{"compound": "otherwise H-covered Si(110)", "system": "band of the antisymmetric Si-H stretch of SiH3 bonded to Si (one mode per cell) at the reacting site after the step SiH3Cl(g) → SiH3* + Cl* (at two bonded surface atoms (bare Si and bare Si)), 1.3 nm² cell", "method": "rev-vdW-DF2", "remark": "not checked against measurements; the product may have lower forms", "out-of-plane IR intensity per cell [km/mol]": 5.7}